C on O's site near the interface of amorphous SiO2 on β-Ga2O3(-201), 3.2 Å inside β-phase Ga2O3 from interface #1 by TASK (remark: one site in one model; includes a wider rearrangement of the stack; an unsure charge correction; the same calculation in HSE06 missed its lab check) → ε(+4/-2) above the β-Ga2O3 valence band maximum 2.09 eV
Sn on Ga's site near the interface of amorphous Al2O3 on β-Ga2O3(-201), 0.5 Å inside β-phase Ga2O3 from interface #1 by TASK (remark: one site in one model; one charge is only metastable; the same calculation in HSE06 missed its lab check) → ε(+1/0) above the β-Ga2O3 valence band maximum 4.25 eV